First-principles data

## α-cristobalite SiO2(101) surface with 4.9 Si-CH3 groups per nm², surface O atom (bonded to 2 Si; 2.8 Å below the surface's top heavy atom; one of 8 alike)
r2SCAN+rVV10 results
shortest bond length O-Si: 1.61 Å
longest bond length O-Si: 1.63 Å

## NH3-assisted oxidation by H2O2 in water of the Ge-Si bond in a GeH2(SiH3)-SiH3 cluster representing SiGe, 3 more explicit waters, c(etchant) = 1 mol/L, etchant preassembled, oxidation in multiple steps
B3LYP-D4/C-PCM results
remark: this method missed its lab check; the vibrations don't confirm a saddle; ωB97M-V's barriers for Ge and SiGe are far above those from measured etch rates
Gibbs energy rise at 25 °C (between the two points that set ωB97M-V's barrier): 92.8 kJ/mol

## hydroxylated α-Al2O3(0001), with 15.3 bridging OH per nm², reaction O-H* + O-SiH2I* → (O)2SiH2* + HI (later ligand exchange; following O-H* + SiH2I2 → O-SiH2I* + HI; the grafted Si is bonded to one O of the surface), 1.37 nm² cell
r2SCAN+rVV10 results
remark: the saddle covers only part of the step
Bader charge of the reacting H atom at the transition state: 0.58 e
Bader charge of the reacting Si atom at the transition state: 2.81 e
Bader charge of the reacting I atom at the transition state: -0.58 e

## amorphous In-Ga-Zn oxide (In:Ga:Zn = 4:1:1), In atom (bonded to 6 O at 2.09 to 2.40 Å), defect-free, quenched sample 3
HSE06 on r2SCAN geometries results
remark: such values missed their lab check, which had only other elements; a learned potential made the glass
quadrupole coupling C_Q of ¹¹⁵In: -125 MHz

## beta-Si3N4 (P63/m), As on Si's site, charge 0, spin 1/2, about Cs symmetry, nucleus: Si with 4 N at 1.73 Å, 3.13 Å from the atom with the most spin
r2SCAN on HSE06 geometries results
remark: this charge is never the stable one; the isotropic part lacks core polarization
isotropic ²⁹Si hyperfine coupling a: -18.3 MHz
axial ²⁹Si hyperfine coupling b (A∥ = a + 2b): -1.52 MHz

## InGaZnO4 (amorphous), O atom (bonded to 1 In and 2 Ga; 2.47 Å from the defect) at an O vacancy holding two H (charge 0; as two H on metals; the missing O was bonded to 2 Ga and 1 Zn; nearest metals Ga at 1.7 Å, Ga at 1.9 Å, Zn at 2.0 Å, Zn at 3.8 Å and In at 3.9 Å)
LAK on r2SCAN geometries results
remark: such values missed their lab check; a learned potential made the glass
quadrupole coupling C_Q of ¹⁷O: 6.49 MHz

## oxygen vacancy (V_O) in the vicinity of the Si4O5N2/Si(001) interface, 0.3 Å from interface 1 on the amorphous Si4O5N2 side
r2SCAN results
remark: one site in one model; shallow levels aren't counted
stable charge across the gap of Si: 0.00 e

## gaseous Rh(allyl)(CO), name: (allyl)(carbonyl)rhodium
ωB97X-D3(BJ) results
Hirshfeld charge on the Rh atom: 0.23 e
Hirshfeld charge on the allyl ligand: -0.11 e
Hirshfeld charge on the carbonyl ligand: -0.12 e

## β-Ga2O3 (C2/m, #12), magnesium replacing gallium, charge 0, spin 1/2, on the Ga site with 6 O at a mean 2.00 Å, about C1 symmetry, nucleus: O with 3 Ga at 1.85 to 1.93 Å, 2.78 Å from the atom with the most spin
HSE06 results
net p spin on the atom (in its PAW sphere): 0.025 electrons

## gas-phase dissociative ionization e⁻ + Si(nPr)(OMe) → Si(nPr) + OCH3⁺ (rearranged) + 2 e⁻
r2SCAN-D4//ωB97X-D3(BJ) results
remark: not checked against measurements
thermochemical threshold energy at 0 K: 11.87 eV

## gas-phase reaction Ga(NEtMe)3 + NH3 → Ga(NH2)(NEtMe)2 + HNEtMe
PBE0-D3(BJ) results
remark: not checked against measurements
reaction enthalpy at 298 K: -5.0 kJ/mol
reaction entropy at 298 K and 1 bar: 45 J/(mol K)

## ZnO(0001) (wurtzite, hydroxylated, 5.6 bridging OH/nm²), surface Zn atom (bonded to 3 O, and to Cl of the adsorbate; 1.3 Å below the adsorbate-free surface's top heavy atom) beside reacted SiMe3Cl (split into C3H9Si (on O) and Cl (on Zn)), at a coverage of 0.92/nm²
r2SCAN ΔSCF on r2SCAN+rVV10 geometries results
remark: its lab check passed, but had no case like this; the slab has an unscreened polarization field; the slab's own field lowers the top's lines by roughly 0.2 eV against the substrate's; its calibration, in a metal, may not carry over; other products may be lower
core-level Zn 2p3/2 binding energy (from the vacuum level of the adsorbate-free surface, calibrated to one measured line): 1024.44 eV

## second transition state in the aqueous cleavage of the Sn-O bond of Sn(OH)3-OZn(OH)(H2O)2 (a cluster model of an oxide of In, Ga, Zn or Sn, such as IGZO or ITO) by HCl, 3 further explicit waters, etchant at 1 mol/L, its parts already together, a path on which the metal first binds the new group; at this point: Sn-O breaks
B3LYP-D4/C-PCM results
Sn-O distance (bond to the leaving group): 3.028 Å
magnitude of the imaginary frequency: 122 cm-1

## adatom on Co(0001), reaction Co* + 4 CO(g) → Co(CO)4(g) at the added Co atom (originally bonded to 3 Co), simulation cell with a 1.31 nm² cross-section parallel to the surface
r2SCAN+rVV10 results
remark: not checked against measurements
overall reaction energy per atom removed: -3.14 eV

## clean Mo(110) surface, C atom (bonded to 3 H and C; one of 2 alike) of intact adsorbed tricarbonyl(2,3-dimethylbutadiene)ruthenium, at a coverage of 0.89/nm²
r2SCAN ΔSCF on r2SCAN+rVV10 geometries results
remark: its lab check passed, but had no case like this; at best metastable, as a reacted form is lower; a charge-transfer final state, so the main line may lie higher
core-level C 1s binding energy (from the Fermi level, calibrated to one measured line): 285.08 eV

## 4H-SiC (P63mc, #186), iridium replacing silicon, 4H, hexagonal silicon site, +1 charge state, defect density 1e20 cm⁻³, electron-phonon scattering neglected
PBEsol (partly with r2SCAN force constants) + T-matrix and Boltzmann transport results
remark: the same calculation in r2SCAN missed its lab check on dopants that give free carriers; the defect's scattering is probably a little low; from a small supercell, whose images affect the defect strongly; the force constants are rough
mean phonon-defect scattering rate (2 THz): 7.4 ns⁻¹
mean phonon-defect scattering rate (3 THz): 550 ns⁻¹
mean phonon-defect scattering rate (4 THz): 200 ns⁻¹
mean phonon-defect scattering rate (6 THz): 56 ns⁻¹
mean phonon-defect scattering rate (8 THz): 67 ns⁻¹
mean phonon-defect scattering rate (12 THz): 87 ns⁻¹

## zircon-type HfSiO4, molybdenum interstitial defect
r2SCAN results
remark: the spin is unsure; a lower state may be missing
unpaired electrons (charge -2): 0.0
unpaired electrons (charge -4): 0.0
local moment on the Mo atom (charge +5, in its PAW sphere): 0.81 μB
local moment on the Mo atom (charge +3, in its PAW sphere): 2.33 μB
local moment on the Mo atom (charge +2, in its PAW sphere): 1.66 μB
local moment on the Mo atom (charge +1, in its PAW sphere): 0.88 μB

## Hf0.5Zr0.5O2 (Pca2₁) doped with Ti at 6.25% of the cation sublattice, coherent with the (001) plane of the polar phase at +2% biaxial strain, in its own most stable orientation, one SQS supercell (Hf15Zr15Ti2O64)
r2SCAN results
remark: not checked against measurements
calculated band gap (counting any defect levels): 3.52 eV

## enargite-type Cu3SbS4, with a the longest axis and c the shortest
r2SCAN results
lattice constant a: 7.551 Å
lattice constant b: 6.542 Å
lattice constant c: 6.265 Å

## wz-AlN:Zn,Si with 16.7% Zn and 16.7% Si as percentages of all cation sites, (0001) film, +1% biaxial strain, one Al32Zn8Si8N48 SQS
LDA results
remark: the same calculation in r2SCAN+rVV10 missed its lab check
optical permittivity perpendicular to c: 4.79
optical permittivity along c: 4.97

## GaH2⁻ + AsH3 dissociation channel of gas-phase GaH2(AsH3)⁻
ωB97M-V//ωB97X-D3(BJ) results
remark: not checked against measurements
dissociation energy at 0 K: 0.24 eV

## GaAs (gallium arsenide), pair made of oxygen replacing arsenic and a gallium monovacancy, charge -1, spin 1/2, about Cs symmetry, nucleus: As with 4 Ga at 2.45 to 2.47 Å, 4.16 Å from the atom with the most spin, mean of 2 alike, the lower in isotropic coupling's size of 2 such
r2SCAN on HSE06 geometries results
remark: rough, as it's sensitive to the k-mesh
quadrupole coupling eQVzz/h of ⁷⁵As: 9.07 MHz

## TS2 of the aqueous Si(NH2)2(OH)-NH2 + H2O reaction assisted by H3PO4 (Si–N cleavage, cluster model of SiN_x), 3 further explicit waters, etchant at 1 mol/L, associative path; at this point: 2 H transfers
B3LYP-D4/C-PCM results
Si-N distance (bond to the leaving group): 1.933 Å
magnitude of the imaginary frequency: 746 cm-1

## layered hexagonal (held flat) AlN with Sc on 29.2% of the cation sites, stress-free, one quasi-random Al34Sc14N48 cell
r2SCAN results
remark: not checked against measurements
energy relative to the wurtzite phase: 107.5 meV per formula unit